Relaxed structures from a DFT study of a Si vacancy near the interface of SiO2 on 4H-SiC(1-100)

They can include metastable forms and reference structures, such as a clean host or a free molecule. Learned potentials proposed many of the starting structures, and made any amorphous part.

A periodic cell (C80H4O69Si111, charge -2, net moment 2 μB), relaxed in r2SCAN:
264
Lattice="12.3112 0 0 0 10.0772 0 -0.1149 0.7693 25.09" pbc="T T T"
Si 7.629 5.167 0.207
Si 4.54 5.297 0.177
C 7.764 7.069 0.211
C 1.5 7.195 0.244
C 4.61 7.207 0.154
H 3.052 10.043 0.192
Si 1.484 5.303 0.322
Si 10.756 5.149 0.352
C 10.758 7.035 0.373
C 6.063 4.598 1.043
Si 6.135 2.688 1.148
Si 3.041 2.787 1.134
C 9.175 4.555 1.119
Si 3.072 7.779 1.138
Si 6.185 7.79 1.078
C 6.061 9.622 1.085
C 9.339 9.592 1.077
Si 9.143 2.688 1.235
Si 12.288 2.654 1.171
C -0.003 4.542 1.178
C 3.039 4.685 1.181
Si 9.212 7.766 1.21
Si 12.283 7.776 1.188
C 3.05 9.643 1.215
C 12.243 9.653 1.2
Si 1.504 0.204 2.046
Si 4.626 0.218 2.035
C 1.532 2.096 2.036
C 4.555 2.112 2.005
C 7.621 2.207 2.029
Si 10.701 0.197 2.107
C 10.741 2.087 2.074
Si 6.127 5.219 2.873
Si 9.176 5.212 2.914
Si 3.057 5.254 2.947
C 3.062 7.142 2.924
C 6.156 7.114 2.863
C 12.292 7.105 2.946
Si 12.283 5.204 2.95
C 9.213 7.103 2.954
Si 1.518 2.707 3.818
Si 4.59 2.704 3.792
Si 7.65 2.667 3.764
Si 10.73 2.696 3.831
C 1.517 4.599 3.844
C 4.591 4.599 3.807
C 7.65 4.591 3.815
C 10.733 4.588 3.819
Si 10.742 7.738 3.83
Si 1.52 7.752 3.82
Si 4.622 7.76 3.778
Si 7.672 7.784 3.812
C 1.505 9.639 3.829
C 4.602 9.641 3.813
C 7.678 9.566 3.942
C 10.742 9.619 3.86
Si 3.063 0.184 4.694
Si 6.181 0.167 4.661
Si 9.16 0.16 4.692
Si 12.275 0.183 4.717
C 3.049 2.081 4.703
C 6.118 2.071 4.686
C 9.199 2.07 4.711
C 12.284 2.082 4.714
Si 1.51 5.226 5.612
Si 4.599 5.225 5.576
Si 7.663 5.219 5.579
Si 10.735 5.222 5.59
C 1.516 7.12 5.612
C 4.604 7.122 5.577
C 7.673 7.091 5.607
C 10.749 7.113 5.613
Si 6.129 2.69 6.437
Si 3.049 2.701 6.466
Si 9.207 2.692 6.469
Si 12.276 2.703 6.479
C 3.056 4.594 6.498
C 6.121 4.579 6.469
C 9.21 4.582 6.487
C 12.272 4.594 6.501
Si 3.067 7.742 6.474
Si 6.149 7.749 6.464
Si 9.201 7.747 6.481
Si 12.28 7.742 6.495
C -0.026 9.628 6.504
C 3.049 9.629 6.486
C 6.123 9.633 6.494
C 9.23 9.632 6.519
C 4.59 2.073 7.332
Si 4.597 10.254 7.35
C 1.499 2.077 7.363
C 7.666 2.072 7.355
C 10.753 2.083 7.401
Si 1.51 10.259 7.369
Si 7.674 10.252 7.355
Si 10.749 10.26 7.392
Si 6.126 5.219 8.223
Si 3.058 5.22 8.275
Si 9.21 5.223 8.252
Si 12.263 5.223 8.276
C -0.035 7.116 8.293
C 3.064 7.114 8.275
C 6.145 7.111 8.251
C 9.215 7.116 8.276
Si 1.489 2.693 9.123
Si 4.597 2.699 9.073
Si 7.665 2.7 9.109
C 7.658 4.589 9.101
Si 1.516 7.74 9.15
Si 4.626 7.729 9.139
Si 7.678 7.743 9.146
C 4.594 9.612 9.134
Si 10.752 2.708 9.177
C 1.492 4.585 9.155
C 4.61 4.589 9.173
C 10.73 4.601 9.216
Si 10.731 7.746 9.18
C 1.504 9.626 9.163
C 7.682 9.628 9.152
C 10.763 9.634 9.189
C 3.055 2.043 9.92
C 6.112 2.065 9.963
C 9.197 2.074 10.026
Si 3.062 10.223 10.008
Si 6.131 10.257 9.991
Si 9.218 10.267 10.043
C -0.013 2.094 10.115
Si -0.021 10.266 10.084
Si 7.651 5.229 10.84
Si 1.486 5.232 10.914
C 1.52 7.122 10.939
C 4.665 7.109 10.938
C 7.683 7.128 10.946
Si 4.65 5.215 10.976
Si 10.719 5.253 11.014
C 10.715 7.146 11.003
Si 3.037 2.695 11.61
Si 6.071 2.671 11.708
Si 9.21 2.681 11.79
C 3.035 4.583 11.751
C 9.123 4.558 11.778
Si 3.111 7.692 11.778
Si -0.028 7.759 11.813
Si 6.176 7.796 11.832
C 3.074 9.564 11.805
C 6.139 9.671 11.77
C 9.222 9.689 11.846
Si -0.014 2.749 11.924
C 6.209 4.544 11.862
C -0.044 4.645 11.933
Si 9.178 7.811 11.877
C -0.017 9.622 11.893
C 4.518 2.086 12.596
C 7.605 2.112 12.635
C 1.613 2.046 12.652
C 10.735 2.084 12.72
Si 1.569 10.219 12.689
Si 4.593 10.271 12.654
Si 7.65 10.324 12.674
Si 10.762 10.288 12.791
O 8.701 4.939 13.156
O 3.278 6.922 13.241
O 12.245 7.102 13.323
Si 7.155 4.443 13.517
Si 2.989 5.329 13.45
O 6.383 7.493 13.471
O 8.977 7.56 13.519
Si 0.084 5.502 13.612
H 10.665 2.477 13.744
O 7.312 2.832 13.893
O 2.123 2.515 13.959
Si 3.766 2.77 14.123
H 4.626 9.822 14.063
O 1.563 5.24 14.203
O 1.717 9.724 14.231
O 7.612 9.72 14.197
O 4.002 4.399 14.334
Si 7.657 8.09 14.339
O 10.822 9.83 14.374
O 11.384 5.089 14.807
O 6.651 5.117 14.867
O 4.198 2.078 15.496
O 2.792 7.745 15.746
Si 1.758 9.002 15.667
O 7.652 7.814 15.938
Si 11.187 9.412 15.897
O 0.235 8.519 15.973
Si 11.332 4.684 16.37
Si 6.109 5.164 16.382
O 11.02 3.096 16.46
O 5.077 6.416 16.455
O 9.957 8.674 16.612
O 11.518 0.617 16.809
Si 3.988 7.533 16.833
O 2.278 10.1 16.758
Si 4.191 2.844 16.92
O 5.482 3.79 16.965
O 2.951 3.868 17.098
O 0.444 4.934 17.144
O 10.118 5.454 17.089
O 4.625 9.034 17.093
Si 8.504 8.353 17.248
O 7.416 5.273 17.279
Si 11.698 2.037 17.48
O 0.939 2.428 17.717
Si 3.586 10.153 17.727
Si 1.53 3.935 17.848
O 4.167 1.579 17.94
Si 8.797 5.533 18.025
O 7.777 9.641 17.967
O 3.254 7.109 18.218
O 8.677 7.143 18.351
O 11.036 2.154 18.938
O 8.898 4.358 19.153
O 3.187 9.595 19.196
O 1.809 4.344 19.381
Si 8.024 10.202 19.513
Si 3.341 8.014 19.568
O 9.601 9.794 19.616
O 7.895 1.789 19.785
O 4.832 7.778 20.126
Si 8.56 3.252 20.335
O 11.702 8.164 20.349
Si 11.286 2.165 20.546
O 2.09 7.601 20.469
O 7.015 9.315 20.471
Si 10.676 9.376 20.755
Si 1.212 4.351 20.891
O 0.205 3.09 21.012
O 11.549 10.721 21.034
O 9.909 2.793 21.107
O 0.388 5.746 21.062
Si 0.616 7.355 21.091
Si 6.11 8.066 21.083
O 6.933 6.673 21.23
O 7.783 4.191 21.433
O 2.442 4.158 21.948
O 9.669 8.983 21.939
Si 7.804 5.659 22.179
O 9.242 6.446 22.332
O 5.466 8.333 22.523
O 0.635 7.922 22.58
Si 9.37 7.906 23.084
O 2.944 8.998 23.117
Si 2.748 4.522 23.509
Si 4.487 8.965 23.635
O 4.094 5.435 23.747
O 7.318 5.477 23.714
Si 1.42 8.816 23.668
O 0.767 10.321 23.686
O 5.008 10.519 23.696
O 7.66 0.935 23.843
O 10.505 0.914 23.849
O 1.457 5.439 23.901
O 7.986 8.24 23.896
H 10.718 5.504 24.029
O 10.652 8.14 24.044
Si 11.973 1.053 24.573
Si 6.199 1.153 24.576
Si 9.073 1.236 24.608
O 2.853 3.27 24.568
O 5.942 2.759 24.728
O -0.08 2.67 24.772
O 9.117 2.858 24.799

A periodic cell (C80H4O69Si111, net moment 2 μB), relaxed in r2SCAN:
264
Lattice="12.3112 0 0 0 10.0772 0 -0.1149 0.7693 25.09" pbc="T T T"
O 8.844 2.005 0.092
Si 7.615 5.156 0.207
Si 4.498 5.308 0.176
C 7.755 7.054 0.226
C 4.596 7.212 0.177
H 3.054 10.036 0.197
Si 1.455 5.296 0.324
C 1.475 7.192 0.26
Si 10.713 5.118 0.381
C 10.728 7.023 0.395
C 6.037 4.622 1.046
Si 2.998 2.784 1.117
Si 6.01 2.762 1.136
Si 3.049 7.77 1.15
Si 6.177 7.766 1.084
Si 12.267 2.645 1.183
C 9.121 4.544 1.187
C 12.28 4.53 1.19
C 3.015 4.68 1.187
Si 9.197 7.721 1.243
Si 12.264 7.751 1.211
C 3.068 9.636 1.219
C 12.192 9.629 1.235
C 6.358 9.675 1.318
C 9.016 9.614 1.364
Si 9.088 2.722 1.54
C 1.513 2.083 2.037
C 4.515 2.101 2.006
Si 1.495 0.192 2.061
Si 4.642 0.204 2.061
C 10.747 2.058 2.124
C 7.68 9.813 2.147
Si 10.671 0.169 2.16
Si 6.11 5.215 2.882
C 3.057 7.134 2.93
C 6.15 7.104 2.868
Si 3.045 5.246 2.953
Si 9.189 5.22 2.95
Si 12.284 5.191 2.966
C 9.227 7.091 2.984
C 12.291 7.091 2.964
Si 7.773 2.716 3.676
C 7.679 9.604 3.681
Si 1.53 2.699 3.824
Si 4.591 2.707 3.786
C 1.518 4.588 3.85
C 4.589 4.594 3.805
C 7.649 4.602 3.798
C 10.738 4.575 3.838
Si 1.52 7.74 3.838
Si 4.608 7.744 3.792
Si 7.672 7.707 3.814
C 1.509 9.628 3.834
C 4.598 9.63 3.817
Si 10.774 2.685 3.875
Si 10.761 7.719 3.863
C 10.753 9.601 3.891
Si 6.162 0.179 4.636
C 6.186 2.071 4.582
Si -0.016 0.175 4.741
Si 3.059 0.178 4.705
Si 9.199 0.168 4.696
C 0.003 2.07 4.733
C 3.068 2.074 4.698
C 9.229 2.058 4.729
Si 1.515 5.217 5.624
Si 4.598 5.217 5.582
Si 7.668 5.209 5.581
Si 10.749 5.212 5.612
C 1.521 7.111 5.618
C 4.607 7.114 5.576
C 7.679 7.104 5.593
C 10.759 7.1 5.629
Si 6.168 2.69 6.4
C 6.162 9.628 6.433
Si -0.016 2.697 6.499
Si 3.061 2.696 6.467
Si 9.22 2.69 6.489
C -0.029 4.585 6.509
C 3.064 4.587 6.496
C 6.132 4.576 6.453
C 9.212 4.58 6.484
Si -0.019 7.732 6.516
Si 3.069 7.733 6.487
Si 6.147 7.738 6.464
Si 9.215 7.73 6.492
C -0.017 9.619 6.509
C 3.059 9.621 6.48
C 9.207 9.616 6.478
C 4.624 2.068 7.292
C 7.676 2.068 7.344
Si 4.615 10.251 7.327
C 1.518 2.07 7.364
C 10.763 2.077 7.4
Si 1.521 10.253 7.381
Si 7.682 10.253 7.356
Si 10.754 10.256 7.385
Si 6.134 5.212 8.224
C 6.155 7.108 8.236
Si -0.037 5.217 8.29
Si 3.066 5.214 8.283
Si 9.218 5.217 8.263
C -0.026 7.109 8.298
C 3.072 7.109 8.273
C 9.221 7.111 8.27
Si 1.504 2.689 9.13
Si 4.617 2.695 9.059
Si 7.673 2.699 9.114
C 7.665 4.586 9.095
Si 4.635 7.724 9.137
Si 7.685 7.739 9.149
C 4.616 9.609 9.104
C 7.69 9.625 9.134
Si 10.763 2.704 9.188
C 1.503 4.579 9.155
C 4.622 4.584 9.161
C 10.737 4.596 9.214
Si 1.526 7.734 9.159
Si 10.739 7.739 9.187
C 1.515 9.62 9.159
C 10.762 9.628 9.169
C 3.076 2.04 9.904
C 6.123 2.062 9.954
C 9.205 2.071 10.019
Si 3.079 10.219 10
Si 6.142 10.256 9.987
Si 9.224 10.265 10.042
C -0.001 2.089 10.109
Si -0.014 10.262 10.081
Si 7.657 5.227 10.843
Si 1.496 5.228 10.921
C 1.53 7.118 10.938
C 4.676 7.106 10.926
C 7.69 7.126 10.937
Si 4.66 5.212 10.977
Si 10.729 5.25 11.021
C 10.721 7.143 10.998
Si 3.054 2.692 11.605
Si 6.079 2.67 11.707
C 3.048 4.58 11.744
Si 9.219 2.679 11.792
C 9.131 4.556 11.775
Si 3.123 7.69 11.776
Si -0.02 7.756 11.813
Si 6.184 7.795 11.83
C 3.089 9.562 11.788
C 6.149 9.669 11.757
C 9.23 9.687 11.835
Si -0.003 2.747 11.927
C 6.217 4.543 11.855
C -0.034 4.642 11.93
Si 9.184 7.809 11.879
C -0.011 9.619 11.88
C 1.626 2.041 12.641
C 4.53 2.082 12.588
C 7.614 2.111 12.629
Si 4.604 10.269 12.649
C 10.745 2.081 12.714
Si 1.58 10.214 12.681
Si 7.658 10.323 12.67
Si 10.77 10.286 12.79
O 8.705 4.939 13.147
O 3.295 6.92 13.233
O -0.06 7.099 13.317
Si 7.162 4.443 13.522
Si 3.002 5.328 13.452
O 6.389 7.492 13.462
O 8.979 7.559 13.514
Si 0.091 5.5 13.617
H 10.674 2.472 13.739
O 2.136 2.512 13.943
O 7.316 2.829 13.883
Si 3.78 2.767 14.122
H 4.638 9.812 14.054
O 1.574 5.239 14.196
O 1.729 9.706 14.213
O 7.616 9.72 14.187
O 4.017 4.395 14.324
Si 7.66 8.09 14.34
O 10.824 9.824 14.364
O 11.386 5.084 14.8
O 6.655 5.121 14.864
O 4.211 2.074 15.491
Si 1.759 9.001 15.663
O 2.789 7.741 15.75
O 7.65 7.824 15.937
Si 11.187 9.419 15.895
O 0.234 8.525 15.965
Si 11.33 4.695 16.369
Si 6.109 5.169 16.381
O 5.075 6.418 16.45
O 11.007 3.111 16.472
O 9.953 8.691 16.612
O 2.28 10.11 16.74
O 11.521 0.63 16.794
Si 3.988 7.533 16.836
Si 4.197 2.846 16.916
O 5.486 3.793 16.961
O 2.95 3.865 17.08
O 0.448 4.945 17.131
O 10.121 5.479 17.081
O 4.623 9.035 17.095
Si 8.502 8.369 17.247
O 7.417 5.286 17.274
Si 11.692 2.045 17.479
O 0.929 2.44 17.725
Si 3.584 10.161 17.717
Si 1.532 3.943 17.831
O 4.169 1.583 17.937
Si 8.798 5.554 18.014
O 7.775 9.658 17.97
O 3.263 7.11 18.229
O 8.672 7.161 18.353
O 11.023 2.139 18.94
O 8.9 4.386 19.152
O 3.175 9.608 19.186
O 1.814 4.363 19.365
Si 8.013 10.23 19.507
Si 3.33 8.032 19.564
O 9.583 9.81 19.643
O 7.889 1.815 19.785
O 4.806 7.802 20.169
Si 8.556 3.279 20.32
O 11.688 8.194 20.372
Si 11.272 2.187 20.541
O 2.079 7.63 20.479
O 7.004 9.349 20.48
Si 10.663 9.406 20.772
Si 1.201 4.367 20.861
O 0.199 3.107 21.003
O 11.519 0.677 21.083
O 9.902 2.83 21.109
O 0.378 5.761 21.051
Si 0.605 7.367 21.08
Si 6.088 8.121 21.097
O 6.897 6.724 21.304
O 7.771 4.22 21.427
O 2.428 4.176 21.938
O 9.676 9.017 21.984
Si 7.791 5.676 22.177
O 9.232 6.458 22.348
O 5.454 8.466 22.539
O 0.626 7.901 22.592
Si 9.369 7.914 23.09
O 2.903 9.054 23.174
Si 2.72 4.529 23.489
O 7.329 5.458 23.731
Si 1.367 8.818 23.675
Si 4.444 8.974 23.671
O 0.651 10.3 23.706
O 4.066 5.449 23.754
O 7.615 0.887 23.898
O 1.428 5.43 23.912
O 7.993 8.246 23.932
O 4.942 10.511 23.95
O 10.36 0.936 24.087
H 10.635 5.467 24.06
O 10.651 8.122 24.071
Si 11.908 1.044 24.629
O 2.839 3.275 24.558
Si 6.202 1.127 24.68
Si 8.929 1.197 24.806
O 5.936 2.737 24.787
O 12.18 2.66 24.789

A periodic cell (C80H4O69Si111, charge -1, net moment 3 μB), relaxed in r2SCAN:
264
Lattice="12.3112 0 0 0 10.0772 0 -0.1149 0.7693 25.09" pbc="T T T"
Si 7.629 5.159 0.195
Si 4.537 5.286 0.174
C 7.766 7.059 0.207
C 1.5 7.187 0.242
C 4.613 7.193 0.154
H 3.054 10.036 0.187
Si 10.758 5.136 0.349
Si 1.486 5.296 0.318
C 10.754 7.022 0.372
C 6.071 4.582 1.049
Si 6.1 2.683 1.136
Si 3.034 2.782 1.13
C 9.166 4.538 1.126
Si 3.071 7.771 1.133
Si 6.184 7.785 1.068
C 6.083 9.62 1.107
C 9.321 9.591 1.095
Si 12.299 2.648 1.167
Si 9.186 2.677 1.226
C -0.002 4.535 1.178
C 3.04 4.678 1.184
Si 9.212 7.762 1.201
Si 12.284 7.767 1.183
C 3.052 9.636 1.21
C 12.245 9.644 1.197
Si 1.506 0.197 2.043
Si 4.625 0.207 2.031
C 1.533 2.09 2.038
C 4.552 2.104 2.008
Si 10.708 0.186 2.1
C 10.75 2.079 2.077
C 7.627 2.241 2.061
Si 6.12 5.216 2.874
Si 9.182 5.209 2.914
Si 12.287 5.203 2.949
Si 3.053 5.254 2.947
C 3.061 7.141 2.922
C 6.154 7.112 2.859
C 9.214 7.102 2.949
C 12.292 7.104 2.945
Si 1.518 2.708 3.818
Si 4.579 2.711 3.795
Si 7.653 2.688 3.824
Si 10.742 2.703 3.833
C 1.517 4.599 3.844
C 4.59 4.601 3.808
C 7.65 4.596 3.813
C 10.734 4.591 3.819
Si 10.747 7.736 3.832
Si 1.519 7.751 3.822
Si 4.615 7.758 3.781
Si 7.67 7.753 3.793
C 1.505 9.638 3.827
C 4.596 9.642 3.812
C 10.745 9.621 3.858
C 7.673 9.58 3.966
Si 3.055 0.186 4.697
Si 6.137 0.192 4.681
Si 9.2 0.186 4.71
Si 12.282 0.185 4.72
C 3.049 2.083 4.704
C 6.112 2.083 4.697
C 9.207 2.081 4.722
C 12.286 2.084 4.715
Si 1.509 5.229 5.615
Si 4.594 5.23 5.581
Si 7.663 5.229 5.585
Si 10.738 5.227 5.594
C 1.515 7.123 5.611
C 4.602 7.126 5.575
C 7.672 7.114 5.595
C 10.749 7.117 5.612
Si 3.046 2.707 6.471
Si 6.126 2.703 6.456
Si 9.211 2.704 6.487
Si 12.278 2.708 6.484
C 3.055 4.598 6.498
C 6.122 4.591 6.47
C 9.208 4.594 6.487
C 12.271 4.598 6.501
Si -0.03 7.745 6.499
Si 3.064 7.745 6.48
Si 9.207 7.75 6.485
Si 6.141 7.752 6.467
C -0.027 9.632 6.502
C 3.048 9.633 6.484
C 6.128 9.638 6.486
C 9.223 9.637 6.51
C 4.589 2.08 7.335
C 1.499 2.082 7.364
C 7.666 2.081 7.358
C 10.753 2.09 7.403
Si 1.509 10.264 7.374
Si 4.592 10.261 7.354
Si 7.674 10.263 7.363
Si 10.753 10.267 7.396
Si 6.125 5.227 8.232
C 6.146 7.119 8.248
Si 3.056 5.225 8.281
Si 9.21 5.23 8.261
Si 12.263 5.228 8.281
C -0.035 7.121 8.292
C 3.064 7.119 8.274
C 9.214 7.124 8.272
Si 1.489 2.699 9.129
Si 4.595 2.706 9.081
Si 7.665 2.708 9.12
C 7.657 4.596 9.102
Si 4.625 7.734 9.142
C 4.596 9.618 9.13
C 7.682 9.635 9.149
Si 10.753 2.715 9.186
C 1.491 4.59 9.155
C 4.61 4.595 9.173
C 10.729 4.607 9.216
Si 1.515 7.745 9.154
Si 7.677 7.75 9.15
Si 10.732 7.751 9.184
C 1.503 9.631 9.162
C 10.76 9.639 9.184
C 3.054 2.049 9.921
C 6.111 2.071 9.965
C 9.197 2.081 10.027
Si 3.062 10.228 10.011
Si 6.131 10.264 9.995
Si 9.217 10.274 10.048
C -0.013 2.1 10.116
Si -0.022 10.272 10.087
Si 7.649 5.236 10.846
Si 1.485 5.237 10.92
C 1.52 7.128 10.938
C 4.665 7.114 10.935
C 7.683 7.134 10.943
Si 4.649 5.221 10.982
Si 10.72 5.259 11.02
C 10.714 7.152 11
Si 3.037 2.7 11.615
Si 6.069 2.677 11.715
Si 9.21 2.687 11.796
C 3.035 4.588 11.752
C 9.123 4.563 11.78
Si 3.112 7.698 11.779
Si -0.028 7.765 11.815
Si 6.175 7.802 11.834
C 3.075 9.569 11.802
C 6.139 9.676 11.769
C 9.222 9.694 11.844
Si -0.014 2.755 11.93
C 6.208 4.55 11.863
C -0.044 4.651 11.934
Si 9.177 7.817 11.879
C -0.018 9.627 11.89
C 4.517 2.091 12.597
C 7.604 2.117 12.637
C 1.612 2.05 12.655
C 10.735 2.088 12.723
Si 1.569 10.223 12.692
Si 4.593 10.276 12.657
Si 7.65 10.329 12.678
Si 10.762 10.292 12.795
O 8.699 4.944 13.155
O 3.281 6.927 13.238
O 12.242 7.106 13.321
Si 7.155 4.448 13.524
Si 2.99 5.335 13.455
O 6.383 7.495 13.468
O 8.976 7.563 13.516
Si 0.082 5.507 13.618
H 10.666 2.479 13.748
O 7.31 2.836 13.893
O 2.123 2.521 13.958
Si 3.767 2.774 14.129
H 4.628 9.822 14.063
O 1.563 5.247 14.203
O 1.72 9.721 14.228
O 7.611 9.721 14.196
O 4.004 4.402 14.333
Si 7.656 8.09 14.341
O 10.821 9.828 14.371
O 11.382 5.09 14.807
O 6.649 5.123 14.869
O 4.2 2.077 15.496
O 2.793 7.743 15.744
Si 1.758 9 15.668
O 7.65 7.811 15.936
Si 11.186 9.409 15.897
O 0.235 8.516 15.967
Si 11.332 4.683 16.371
Si 6.109 5.163 16.387
O 11.02 3.095 16.458
O 5.076 6.414 16.458
O 9.956 8.671 16.608
O 11.518 0.614 16.806
Si 3.987 7.53 16.834
O 2.277 10.098 16.757
Si 4.194 2.841 16.923
O 5.484 3.787 16.965
O 2.953 3.865 17.094
O 0.447 4.932 17.14
O 10.12 5.453 17.092
O 4.623 9.031 17.096
Si 8.505 8.349 17.247
O 7.418 5.271 17.28
Si 11.699 2.034 17.477
O 0.939 2.426 17.715
Si 3.585 10.151 17.729
Si 1.532 3.931 17.843
O 4.167 1.576 17.942
Si 8.798 5.531 18.026
O 7.776 9.637 17.965
O 3.25 7.105 18.218
O 8.677 7.142 18.352
O 11.034 2.148 18.936
O 8.898 4.359 19.158
O 3.185 9.592 19.197
O 1.81 4.34 19.377
Si 8.023 10.199 19.507
Si 3.339 8.012 19.565
O 9.598 9.788 19.617
O 7.894 1.784 19.783
O 4.827 7.772 20.133
Si 8.562 3.245 20.329
O 11.7 8.156 20.349
Si 11.285 2.159 20.541
O 2.09 7.597 20.474
O 7.016 9.31 20.471
Si 10.676 9.371 20.749
Si 1.21 4.343 20.882
O 0.206 3.082 21.013
O 11.546 10.715 21.037
O 9.909 2.788 21.107
O 0.389 5.738 21.066
Si 0.615 7.346 21.084
Si 6.111 8.062 21.075
O 6.935 6.668 21.232
O 7.782 4.179 21.436
O 2.442 4.147 21.945
O 9.673 8.975 21.941
Si 7.802 5.647 22.17
O 9.242 6.43 22.34
O 5.479 8.328 22.525
O 0.63 7.91 22.58
Si 9.372 7.894 23.075
O 2.946 8.983 23.119
Si 2.747 4.51 23.5
Si 4.488 8.948 23.627
O 7.315 5.465 23.712
Si 1.418 8.805 23.658
O 0.773 10.313 23.686
O 5.001 10.505 23.715
O 7.66 0.911 23.842
O 4.097 5.419 23.751
O 10.505 0.898 23.857
O 1.46 5.427 23.903
O 7.991 8.233 23.899
H 10.707 5.48 24.03
O 10.652 8.123 24.044
Si 11.978 1.043 24.567
Si 6.204 1.125 24.577
Si 9.073 1.207 24.606
O 2.856 3.261 24.569
O 5.961 2.737 24.738
O -0.083 2.663 24.772
O 9.099 2.832 24.807
